Computed values

Task: estimate the r2SCAN ΔSCF result for a silver interstitial defect ($\mathrm{Ag_{i}}$) in α-quartz silicon(IV) oxide (charge +1, atom: Ag with 6 O at 2.23 to 2.61 Å, part of the defect) (remark: such values missed their lab check, which had only other elements).
Answer: Ag 3d BE shift due to initial-state effects, relative to the Ag-on-Si defect at q = -1 -1.69 eV